crystal  space group  method  result  observed
CsRb(OCN)₂  Pma2, no. 28  r²SCAN  maximum zone-center phonon frequency without the nonanalytic correction 2207 cm⁻¹; scattering efficiency S of the strongest band at Raman shifts from 120 to 400 cm⁻¹ 67.6 10⁻⁹ per cm and steradian; total Raman dS/dΩ (non-LO modes, 120–400 cm⁻¹) 210.0 10⁻⁹ per cm and steradian; area of the dominant Raman band in the 120–400 cm⁻¹ window normalised to the whole-spectrum area 15 %  -
K₆PdTe₂  P6̄2m, no. 189  r²SCAN, of the electrons alone  double refraction 0.005; optical refractive index 2.144  -
defect chalcopyrite cadmium gallium telluride  -  an optimally tuned hybrid (PBE-based)  tuned amount of Fock exchange in the short range 30.0 %; spread Ω of the Wannier function used in the optimal tuning 3.62 Å²  -
YbBi₂  Cmcm, no. 63  PBEsol  ratio of the largest to the smallest principal resistivity 3.85; lowest principal resistivity ρ_min at 300 K (phonon scattering only) 15.09 μΩ-cm; ρ(300 K) for 8 nm × 8 nm wire 29.5 μΩ-cm  -
HoAgSb₂  P4/nmm, no. 129  r²SCAN+rVV10  highest Drude plasma frequency along any direction 5.61 eV; range of the plasma energy ħω_p over all directions (highest minus lowest) 3.33 eV  -
Nb₂Be₃B  P6̄m2, no. 187  r²SCAN  formation energy from the elements -0.43 eV/atom  -
B20 nickel monosilicide  P2₁3, no. 198  r²SCAN  formation energy from the elements -0.37 eV/atom  NiSi (Pnma): formation enthalpy = -20.6 kcal/mol (298 K)
BaCu₂Te₂  Pnma, no. 62  r²SCAN  mean atomic volume 25.9 Å3/atom  -
H₅IO₃  Pna2₁, no. 33  r²SCAN+D4  magnetic moment 0.00 μB/atom  -
RaPb₂Cl₆  Immm, no. 71  DD-r²SCANH with spin-orbit coupling  DD-r²SCANH direct–fundamental gap difference Eg,dir − Eg 0.10 eV  -
KBi₂SbO₆  R3, no. 146  r²SCAN  formation energy from the elements -1.51 eV/atom  -
Th3P4-type Th₃As₄  -  HSE06  formation energy from the elements -1.55 eV/atom  -